Task: estimate the HSE06//r2SCAN+rVV10 result for the reaction O(surface) + H2S(g) → S(surface) + H2O(g) on initially bare α-Al2O3(1-102), after replacing 1.6 O per nm² by S (1.22 nm² cell) (remark: not checked against measurements).
Answer: mean reaction energy between zero coverage and this coverage 0.58 eV and average reaction energy from 0.8 per nm² to this coverage 0.60 eV

Task: estimate the DFT-r2SCAN result for ordered Ru-for-Mo substitution (1 per 16 Mo sites) in molybdenum (No. 229) (neutral Mo15Ru cell of symmetry Pm-3m, in tension along [100], other stresses relaxed).
Answer: elastic strain energy per atom under a tensile strain of 12.5% 208.3 meV atom⁻¹, elastic strain energy per atom under a tensile strain of 13.8% 239.4 meV atom⁻¹ and elastic strain energy per atom under a tensile strain of 15% 268.9 meV atom⁻¹

Q: What does rev-vdW-DF2 give for the reaction Ir(hfac)(CO)2(g) + 10 O3(g) + 5/2 H2(g) → Ir(s) + 7 CO2(g) + 10 O2(g) + 6 HF(g) (hfac: hexafluoroacetylacetonate) (remark: this method missed its lab check, putting depositions too far uphill)?
A: The reaction energy (electronic) is -37.66 eV, the reaction free energy at 200 °C with each gas at 1 bar is -43.96 eV, the reaction free energy at 300 °C with each gas at 1 bar is -45.35 eV and the reaction free energy at 400 °C with each gas at 1 bar is -46.71 eV.

Q: What does DFT-r2SCAN give for helium trapped by the aluminum vacancy in Ru2Al3 (No. 139) (the lowest of the inequivalent Al sites, He next to 9 Al and 5 Ru, including the vacancy's formation, He taken from He gas, removed Al referred to the pure element) (remark: not checked against measurements)?
A: The solution energy without ZPE correction is 4.99 eV and the E_sol (with ZPE) is 5.08 eV.

Task: estimate the DFT-HSE06 result for a Co_{i}-Sn_{Si} pair in silicon-I (charge +1, spin 1, about C2v symmetry, nucleus: Si with 4 Si at 2.35 to 2.36 Å, 4.48 Å from the atom with the most spin, mean of 2 alike) (remark: the isotropic part lacks core polarization).
Answer: smallest-magnitude principal value of the ²⁹Si hyperfine tensor -3.08 MHz, intermediate-magnitude principal value of the ²⁹Si hyperfine tensor -3.22 MHz and ²⁹Si HF tensor principal value Aii (largest in magnitude) -4.47 MHz

Q: What does optB86b-vdW on r2SCAN geometries give for Pd solute in molybdenum mononitride (No. 62) (rich limits set by the pure elements or spontaneous vacancies, ignoring other compounds) (remark: the same calculation in r2SCAN missed its lab check; the perfect host can distort, which makes this less sure; this route is in doubt)?
A: The Q (V_Mo mechanism, equilibrium, Mo-rich, from the most stable site) is 3.62 eV and the equilibrium activation energy Q for diffusion via Mo vacancies in the N-rich limit, measured from its lowest-energy site is 2.54 eV.

Task: estimate the r2SCAN+rVV10 result for polar o-phase (Pca21) ZrO2 containing uncompensated O vacancies at a site concentration of 3.12% ((111) film at +2% biaxial strain, Zr32O62 cell, uniform polarization reversal with oxygen crossing the cation planes, through Pbcm) (remark: not checked against measurements).
Answer: polarization switching barrier 138.7 meV per formula unit, ΔE(reversed − initial), same dopant site occupancy 4.4 meV per formula unit, spontaneous polarization Ps (half the switched charge along c) 68.6 μC/cm² and Ps along the film normal 39.2 μC/cm²

Task: estimate the LAK on r2SCAN geometries result for an H atom (neighbours In at 1.95 Å (which has 5 O), In at 1.95 Å (5 O); nearest O at 2.66 and 2.67 Å) at an O vacancy holding two H (charge 0; as two H on metals; the missing O was bonded to 3 In; nearest metals In at 1.9 Å, In at 2.3 Å, In at 2.4 Å, Zn at 3.2 Å and Zn at 3.3 Å) in amorphous indium-zinc oxide (1:1 In:Zn) (remark: such values missed their lab check, which had only other elements; a learned potential made the glass; includes a lasting rearrangement of the glass).
Answer: ²H C_Q 0.061 MHz and asymmetry parameter of the nuclear quadrupole interaction 0.05

Q: What does r2SCAN with semicore states give for a Ga atom (bonded to 4 O at 1.81 to 1.91 Å) in amorphous Ga-Zn oxide (Ga:Zn = 1:5) (defect-free, quenched sample 3) (remark: such values missed their lab check; a learned potential made the glass)?
A: The ⁷¹Ga QCC (C_Q) is 24.3 MHz.

Q: What does transition-state theory with Eckart tunneling on ωB97M-V//ωB97X-D3(BJ) give for the gas-phase silylation ZnCl2 + Si2Cl6 → Zn(SiCl3)Cl + SiCl4 (remark: not checked against measurements)?
A: The decadic logarithm of the reaction rate constant in cm³ per molecule per second at 100 °C in the high-pressure limit is -35.4, the decadic logarithm of the reaction rate constant in cm³ per molecule per second at 200 °C in the high-pressure limit is -30.9, the decadic logarithm of the reaction rate constant in cm³ per molecule per second at 300 °C in the high-pressure limit is -27.9 and the decadic logarithm of the reaction rate constant in cm³ per molecule per second at 400 °C in the high-pressure limit is -25.8.

Q: What does DFT-r2SCAN give for an O_{i}-Sc_{Si} pair in 4H-silicon carbide (4H polytype, charge -1, Cs symmetry, local vibrational mode: the 2nd highest of 3, mostly of atoms other than the defect's O) (remark: may lie within the host's longitudinal optical band)?
A: The fraction of the mode's kinetic energy on a C atom 1.41 Å from the defect's O atom is 0.71, the modal KE fraction (nearby Si, higher value of 2) is 0.10 and the squared amplitude of the normalized mass-weighted eigenvector on a nearby Si atom (smaller value of 2 such atoms) is 0.09.

Task: estimate the BEEF-vdW on rescaled rev-vdW-DF2 geometries result for a single Pd dopant replacing a host atom 4.4 Å under the Ru(10-11) surface (remark: the same calculation in rev-vdW-DF2 missed its lab check on pure metals).
Answer: E_sub (Pd replacing Ru, solid Pd and Ru as references) 0.58 eV

Task: estimate the rev-vdW-DF2//r2SCAN+rVV10 result for the reaction Zr* + F* + Hacac(g) → Zr(acac)* + HF(g) at a top Zr atom (originally bonded to 6 F; already out on the surface, 6.4 Å from its lattice site) on F-terminated m-ZrO2(-111) (18.0 F nm⁻²) (in a rebuilt form of the surface, 1.33 nm² cell) (remark: not checked against measurements; includes a rearrangement of the surface; the surface has many rebuilt forms, and lower ones may exist; the surface is metastable, as it has a lower form).
Answer: energy of reaction for ligand uptake -0.74 eV

Task: estimate the harmonic transition-state theory on r2SCAN+rVV10//rev-vdW-DF2 result for *CH3CCH2 → *CH3CCH + *H on the Si/Ti-terminated Ti5Si3(0001) facet (remark: the same calculation in rev-vdW-DF2 missed its lab check on barriers; run without spin, with rev-vdW-DF2's change with spin added; the program warned about an electronic state; no saddle, as the path falls straight to the products).
Answer: 300 °C reverse rate constant per site at unit coverages, log10(k/s⁻¹) -5.0

Task: estimate the PBEsol on HSE06 geometries result for an O vacancy (charge +2; 0.9 Å into the amorphous Al2O3 from the interface; nearest its centre are O at 1.7 Å, Zr at 2.5 Å and O at 2.7 Å) in a stack of a-ZrO2/a-Al2O3 stack (remark: atoms' shifts narrowly missed their lab check; one small model of the interface; includes a wider rearrangement of the stack; atoms move off their sites).
Answer: defect-induced initial-state Al 2p CLS of a single atom at 3.4 Å from the centre of the defect 0.38 eV, initial-state O 1s core-level shift (CLS) in binding energy due to the defect for a single atom at 3.4 Å from its centre (lower in value of 2 inequivalent sites there) 0.56 eV, change in O 1s binding energy on introducing the defect (initial-state model, single atom, higher in value of 2 kinds of site 3.4 Å from the defect centre) 0.91 eV, defect-induced initial-state Zr 3d CLS of a single atom at 3.5 Å from the centre of the defect 0.56 eV and defect-induced initial-state O 1s CLS of a single atom at 3.6 Å from the centre of the defect 0.42 eV

Q: What does rev-vdW-DF2//r2SCAN+rVV10 give for the etch step *RuF4 + *F → RuF5(g) (the Ru is an adatom, and takes F from the terrace) on RuAl(110) with 1.0 F per nm² on its terrace (1.00 nm² cell) (remark: not checked against measurements; its electronic state is in doubt; r2SCAN+rVV10's magnetism here may be an artefact)?
A: The reaction energy to the adsorbed product in its lowest form found is 1.00 eV.

Task: estimate the r2SCAN on r2SCAN+rVV10 geometries result for a surface Ti atom (bonded to 8 Si, and to F of the adsorbate; 0.2 Å above the adsorbate-free surface's top heavy atom; one of 2 alike) beside reacted SF4 (split into S (on Si and Ti), 3 × F (on Ti) and F (on Si and Ti)) on TiSi2(001) (Strukturbericht C54, clean surface) (coverage 0.64 per nm²) (remark: the thin slab distorts; the surface is metastable, as it has a lower form; other products may be lower).
Answer: ground-state q_Bader(Ti) 1.50 e and QTAIM charge of Ti in the presence of the core hole, including the hole's charge 1.10 e

Q: What does ωB97M-V with measured sublimation enthalpies and rev-vdW-DF2's formation energy of the solid give for the reaction 3/2 ScCp2Cl(g) + 11/2 SiH2I2(g) → ScSi(s) + 1/2 ScCl3(g) + 2 SiHI3(g) + 5/2 SiI2(g) + 15/2 C2H2(g) + 9/2 H2(g) (remark: this method missed its lab check)?
A: The ΔHr at 298 K is 20.47 eV.

Q: What does DLPNO-CCSD(T)/CBS//B3LYP-D4 plus ωB97M-V/SMD solvation give for the aqueous cleavage of the Si-O bond of Si(OSiH3)F2-OSiH3 (a cluster model of SiO2) by acid hydrolysis with H3O⁺ (no further explicit waters, etchant at 1 mol/L, associative path) (remark: this method missed its lab check; with so few waters the separated reactants lie too high, so the etchant seems too reactive)?
A: The ΔG at 25 °C from the separated reactants to the first transition state (Si–O bond formation with hydrogen transfer) is 107.7 kJ mol⁻¹, the ΔG of the adduct intermediate with respect to the separate reactants at 25 °C is 73.7 kJ mol⁻¹, the Gibbs free energy of TS2 (Si–O bond cleavage with H transfer) relative to the separated reactants at 25 °C is 103.4 kJ mol⁻¹ and the G_rel of the product complex (25 °C, reference: infinitely separated reactants) is 53.6 kJ mol⁻¹.

Q: What does ωB97X-D3(BJ) give for the product-side complex on the gas-phase ligand-exchange pathway from BCl2CH3 + Al(CH3)3 to BCl(CH3)2 + Al(CH3)2Cl (singlet)?
A: The length of the B–Cl bond that is cleaved in the reaction is 2.03 angstrom, the Mayer bond order (MBO) of the B–Cl bond cleaved during the reaction is 0.69, the length of the Al–C bond that is cleaved in the reaction is 3.86 angstrom, the Mayer bond order (MBO) of the Al–C bond cleaved during the reaction is 0.00, the B-C internuclear distance for the bond formed in going from reactants to products is 1.58 angstrom and the Mayer bond order (MBO) of the B–C bond created during the reaction is 1.27.

Task: estimate the DFT-r2SCAN result for In-doped MgZnO2 (Pmc2₁), 6.25% In_Zn, 1.3×10²¹ cm⁻³ (ordered alloy, periodic array of neutral dopants, at the undoped r2SCAN lattice, no spin-orbit coupling) (remark: the same calculation in HSE06 missed its lab check).
Answer: computed bandgap shift upon doping, measured between the host-like band edges -0.190 eV

Task: estimate the RPBE result for Cl diffusion along the Σ13 (431)[-111] symmetric tilt grain boundary in fcc Cu (remark: the same calculation in r2SCAN missed its lab check).
Answer: migration energy of the Cl–vacancy pair on Cu sites along [-111] 1.11 eV, migration energy of the Cl–vacancy pair on Cu sites along [2-57] 1.11 eV and Cl interstitial/interstitialcy migration energy, [2-57] direction 1.40 eV

Task: estimate the r2SCAN+rVV10 result for the reaction Si-O + H2 → Si-H + H-O of one molecule with one Si-O bond in amorphous phase of MgSiO3 (at one 1.65 Å bond picked for a low transition state, with the attacked Si bonded to 4 O, and the leaving O to 1 Si and 2 Mg at angles of 93° and 113° to the bond) (remark: a learned potential made the glass; other bonds change too).
Answer: ΔZPE of reaction (vs. free molecule + bare glass) 0.24 eV

Task: estimate the DFT-r2SCAN result for polar orthorhombic (Pca21) HfO2 with Al on 6.25% of the cation sites and H on 3.12% of the anion sites (stress-free, one quasi-random Hf30Al2O62H2 cell) (remark: not checked against measurements).
Answer: a 5.249 angstrom, unit-cell edge b 5.002 angstrom and cell length c 5.022 angstrom

Q: What does r2SCAN+rVV10 give for a free-standing (101) film of 6 cation layers cut from tetragonal (P42/nmc) HfO2 (indexed on a 3.6 × 3.6 × 5.2 Å cell, with 2 H2O taken up on each face, doped with 1 Si for Hf per 45 Å² cell, dopants in the middle layers) (remark: not checked against measurements; sensitive to the arrangement of H; the k-mesh can miss a band edge)?
A: The ionization energy of the face with the higher pre-doping vacuum level is 6.85 eV, the ionization energy of the face with the lower pre-doping vacuum level is 6.93 eV, the electron affinity at the face with the higher vacuum level before doping is 2.22 eV, the electron affinity at the face with the lower vacuum level before doping is 2.30 eV and the computed band gap Eg (counting any surface states) is 4.6 eV.

Q: What does DFT-r2SCAN give for an O atom (bonded to 2 In and 2 Zn; 3.12 Å from the defect) at an O vacancy (charge +2; the missing O was bonded to 3 In; nearest metals In at 2.3 Å, In at 2.7 Å, In at 2.8 Å, Zn at 2.9 Å and Zn at 3.0 Å) in amorphous In-Zn oxide (In:Zn = 2:1) (remark: not checked against measurements; a learned potential made the glass; includes a lasting rearrangement of the glass; without the cell's charged background, about 0.2 eV higher per unit of positive charge; with the core hole its sign may differ)?
A: The initial-state O 1s core-level shift (CLS) from the mean O binding energy in the defect-free film is 0.37 eV and the initial-state O 1s core-level binding energy shift relative to the same atom in the defect-free structure is 0.26 eV.

Q: What does optB88-vdW on rev-vdW-DF2 geometries give for an ordered monolayer of the carboxylic acid C5H10O2 (R-COOH → RCOO* + H*, R = butyl, H* on a surface anion) on rutile GeO2, clean (110) surface (2.8 molecules per nm², 1 per cell) (remark: this kind of calculation missed its lab check; sensitive to the slab's thickness; such changes were mostly too negative)?
A: The work function change upon coating (vacuum level shift, no band bending) is -2.46 eV.

Q: What does DFT-r2SCAN give for an O atom (neighbours Ga at 1.88 Å (which has 4 O), Ga at 1.96 Å (6 O), Ga at 2.12 Å (4 O), In at 2.24 Å (6 O); 2.52 Å from the defect) at an O vacancy holding two H (charge 0; as two H on metals; the missing O was bonded to 3 Ga; nearest metals Ga at 1.9 Å, Ga at 2.3 Å, Ga at 2.4 Å, Ga at 2.9 Å and Ga at 3.0 Å) in amorphous In-Ga oxide (In:Ga = 1:2) (remark: not checked against measurements; a learned potential made the glass; with the core hole its sign may differ)?
A: The initial-state O 1s core-level shift (CLS) from the mean O binding energy in the defect-free film is 0.12 eV and the initial-state O 1s core-level binding energy shift relative to the same atom in the defect-free structure is -0.61 eV.

Q: What does ωB97X-D3(BJ) give for gaseous W(PH2)Cl5?
A: The electric dipole magnitude is 2.47 D.

Task: estimate the r2SCAN+rVV10 result for an isolated In adatom at a close-packed step edge of Ni(100) (remark: this method missed its lab check on barriers).
Answer: Ea for hopping on the upper terrace 0.332 eV, diffusion barrier for hopping along the lower step edge 0.270 eV, step-down diffusion barrier via the hopping mechanism, relative to the upper-edge site 0.602 eV, ES barrier for descent by hopping, E_saddle(step) − E_saddle(terrace) 0.452 eV, Ea for step descent by exchange (initial state at the upper step edge) 0.978 eV and EES (exchange), descent saddle relative to terrace saddle 0.827 eV

Task: estimate the LAK on r2SCAN geometries result for an O atom (bonded to 4 Zn at 1.93 to 2.00 Å) in amorphous In-Ga-Zn-O (In:Ga:Zn = 1:3:6) (defect-free, quenched sample 6) (remark: such values missed their lab check; a learned potential made the glass).
Answer: ¹⁷O quadrupolar coupling constant C_Q -2.67 MHz

Q: What does RPBE give for zirconium trialuminide (No. 139) (D023 structure, in shear on (010) along [100], other stresses relaxed)?
A: The true shear stress at a shear strain of 21% is 14.7 GPa, the true shear stress at a shear strain of 24.5% is 15.4 GPa, the true shear stress at a shear strain of 26% is 15.4 GPa, the true shear stress at a shear strain of 28% is 15.3 GPa and the true shear stress at a shear strain of 31.5% is 14.1 GPa.